| crystal | space group | functional | mean energy of the longitudinal polar phonons [meV] |
|---|---|---|---|
| NaK2IF2 | P4/mmm | r²SCAN | 26 |